First-principles data

Ga3 Hf2 in No. 43, dilute Sn dopant / r²SCAN (remark: it replaces Ga) / heat of solution ΔH_sol at the solubility limit: 0.43 eV / relaxation volume ΔV_rel: 7.8 Å³ per solute atom
O2 Te1 in No. 15, Sn dopant on a Te site / r2SCAN+rVV10 with HSE06 band edges (remark: further charges may be stable) / zero-phonon transition energy for electron capture by the q = 0 defect: 1.96 eV / relaxation energy for electron capture in charge state 0: 1.29 eV / ⟨ħω⟩ (e⁻ capture, initial q = 0): 41 meV / lower limit of the Huang-Rhys parameter for electron capture at q = 0: 31.0 / classical electron capture barrier for charge state 0: 0.09 eV / luminescence peak if a centre of charge 0 captures an electron radiatively: 0.67 eV